Simulation summary

Calculations on the (11-20) surface of Ba4N2HBr (R-3m) (10.0 Å film) with DFT (PBEsol) yield an E_vac − E_CBM of 1.4 eV.
With DFT (LDA), we obtain for RbSO₂H (C2/m) a theoretical max. energy gap near EF of 3.201 eV and a theoretical energy of the lowest unoccupied state relative to the highest occupied state of 3.201 eV.
Calculations on Zn₂Ag₂MgSr (P3̄m1) with MVS yield a density of electronic states g(E) within roughly 0.2 eV on either side of the Fermi level of 0.400 states/eV per atom.
With hybrid DFT (HSE06), we obtain for GaSc₂Y₂N₅ (R3̄m) a theoretical max. energy gap near EF of 1.312 eV and a theoretical energy of the lowest unoccupied state relative to the highest occupied state of 1.312 eV.
With DFT (LDA), we obtain for a Rb_Cs center (8-fold site) in MnCs₃H₅ (I4/mcm) (1 in 12) a total spin magnetic moment of the cell of 20 Bohr magnetons and a highest spin magnetic moment among all atomic sites of 4.404 Bohr magnetons.
With DFT (r2SCAN), we obtain for a Tlᵢ[0] center in FeTlS₂ (C2/m) (32-atom cell) (remark: doubtful: the cells may be in different spin or electronic states, so their differences needn't come from the stated change) a density of electronic states g(E) within roughly 0.4 eV on either side of the Fermi level of 0.396 states/eV per atom.
Calculations on a Be_N center in CN (Pnnm) (6.25% Be) with hybrid DFT (HSE06) yield a theoretical max. energy gap near EF of 2.556 eV, a theoretical energy of the lowest unoccupied state relative to the highest occupied state of 1.186 eV, a total spin magnetic moment of the cell of 1 Bohr magnetons and a highest spin magnetic moment among all atomic sites of 0.250 Bohr magnetons.
With PET-OMat-S (machine-learned potential), we obtain for a Fe_Mn center (next to 8 Mn) in CoMn₃ (Fm3̄m) (1 in 24) a substitution energy of 0.2 eV.
Calculations on a v_V[0] center in VTe₂H (R3m) (28-atom cell) with TPSS (remark: doubtful: the moment doesn't fit the electron count, so bands are partly filled on this k-mesh) yield a total spin magnetic moment of the cell of 1.437 Bohr magnetons and a highest spin magnetic moment among all atomic sites of 0.193 Bohr magnetons.
Calculations on Hf2ZrNi3Ga3 (Amm2) with DFT (r2SCAN) yield a cell volume per atom of 15 A^3/atom.
Calculations on WUN₄ (P4/mmm) with HSEsol yield a density of electronic states g(E) within roughly 0.4 eV on either side of the Fermi level of 0.160 states/eV per atom.
Calculations on the AlLa₂Si (010) surface (Amm2) (9.0 Å film) with HISS+SOC yield a theoretical band gap of 0.0 eV.
Calculations on the Bi₃Sb₂Te₂ (100) surface (C2/m) (21.6 Å film) with DFT (r2SCAN) yield a density of electronic states g(E) within roughly 0.2 eV on either side of the Fermi level of 0.301 states/eV per atom.
With DFT (PBEsol), we obtain for NiIn₂Co₅ (Cm) a cell volume per atom of 13 A^3/atom.
Calculations on Cr₂Ti₂C₃ (R3̄m) with MACE-MPA-0 (machine-learned potential) (remark: without LO-TO splitting) yield a highest optical phonon frequency at Γ of 630 cm⁻¹.
Calculations on HgCd₂BeTe₄ (I4̄2m) with DFT (PBEsol) yield a cell volume per atom of 31 A^3/atom.
With DFT (PBEsol), we obtain for an As_Si center (site 2 of 2) in Pt₄Ti₄GeSi₃ (I4̄2m) (1 in 6) a substitution energy of 1.0 eV.
With SG4, we obtain for the PdTi₅ (100) surface (Cmmm) (4.4 Å film) a workfunction of 4.0 eV.
With DFT (LDA), we obtain for a Zn_Cu center in TiCu₂Rb₂S₄ (P4₂/mcm) (1 in 8) (remark: doubtful: it includes the strain energy of another functional's geometry) a substitution energy of 0.8 eV.
Calculations on a Fᵢ[0] center in WRuO₅ (Pmma) (28-atom cell) with DFT (r2SCAN) yield a density of electronic states g(E) within roughly 0.4 eV on either side of the Fermi level of 0.186 states/eV per atom.
Calculations on a Mo_Co center in NiCoSi (Pnma) (1 in 8) with DFT (r2SCAN) yield a substitution energy of 0.9 eV.
Calculations on a V_Ga[0] center in GaZn₃Sr (I4mm) (25-atom cell) with hybrid DFT (HSE06) yield a density of electronic states g(E) within roughly 0.4 eV on either side of the Fermi level of 0.379 states/eV per atom.
Calculations on a two-dimensional structure of PtTeSe₄ with hybrid DFT (HSE06) yield an E_vac − E_CBM of 4.3 eV.
With SG4, we obtain for Nb₅TaAs₂P₄ (Cm) a density of electronic states g(E) within roughly 0.4 eV on either side of the Fermi level of 0.251 states/eV per atom.